First-principles data

transition-state theory on r2SCAN+rVV10 run on bare amorphous HfO₂ surface, reaction [C6H5N]H* + Ru(EtCp)2 → [C6H5N]Ru(EtCp)* + EtCpH (Ru(EtCp)2 = bis(ethylcyclopentadienyl)ruthenium) at a full inhibitor layer of aniline (bound by aniline → C6H6N* + H*; 1.7 per nm²), surface cell area 1.19 nm², p = 10 Pa (remark: not checked against measurements; crowded by its periodic images; one patch of a glass that a learned potential made; with estimated vibrations) finished: activation energy for reaction out of the adsorbed state from the Arrhenius equation at 250 °C = 3.26 eV, log10 of the frequency factor for reaction of the adsorbed molecule in s⁻¹ at 250 °C = 13.9, log10 of the rate constant from the adsorbed state in s⁻¹ at 250 °C = -17.5
transition-state theory on rev-vdW-DF2//r2SCAN+rVV10 run on bare TiN(100), reaction [C4H7O2]* + MoCl5 → Cl* + [C4H7O2]MoCl4* at a full inhibitor layer of butanoic acid (bound by nPrCOOH → C4H7O2* + ½ H2; 5.6 per nm²), 1.78 nm² cell, gas at 10 Pa (remark: not checked against measurements; each molecule is taken to wait as the bound ion; from a constrained structure, not a true saddle; the adsorbed precursor is ionized, so this holds only at about one per cell; the final products' energy is unknown; with estimated vibrations) finished: lg(r_net / s⁻¹) per site, competing pathways excluded, T = 250 °C = -27.5, lg(r_net / s⁻¹) per site, competing pathways excluded, T = 400 °C = -21.8, lg(r_net / s⁻¹) per site, competing pathways excluded, T = 550 °C = -18.2
HSE06-D3(BJ)//r2SCAN+rVV10 run on methylated a-SiO₂ (SiOCH model) with 2.8 Si-CH₃ and 1.4 OH per nm², N2H4 adsorbed on a full inhibitor layer of acetic acid (bound by AcOH + OH* → C2H3O2* + H2O; 0.7 per nm²), slab cell with a surface area of 1.45 nm² (remark: r2SCAN+rVV10 missed its lab check on layers' densities and losses; one patch of a glass that a learned potential made; the slab may have a lower form) finished: adsorption energy for molecular (undissociated) adsorption, negative if favorable = -0.52 eV